Computed values

trigonal Mo<sub>3</sub>VS<sub>3</sub>Se<sub>5</sub> (P3m1), Ti on the Mo site (Ti<sub>Mo</sub>) (site 1 of 3), 1 out of 9; DFT-HSE06 (remark: doubtful); net spin moment of the cell 4.761 μB
Ba7F12Cl2 (P-6), Te substituting for Cl (18-fold site), 1 in 4; r2SCAN+D4; net spin moment of the cell 1 μB; largest spin moment on one atom 0.743 μB
β-cristobalite silicon dioxide (I-42d), Br on the O site (BrO), 1 out of 16; DFT-PBEsol; net spin moment of the cell 1 μB; largest spin moment on one atom 0.082 μB
trigonal InSiTe<sub>3</sub> (P-31m), Gd on the In site (GdIn), 1 out of 6; MS1; net spin moment of the cell 7 μB; largest spin moment on one atom 6.861 μB